Simulation summary

## PbSb2SnO6 [R3]
B1WC results
cell volume per atom: 18.5 Å3/atom